First-principles data

compound, symmetry, theory, volume per atom [Å3/atom]
Fr2AuI5, I4mm, r2SCAN+rVV10, 46.9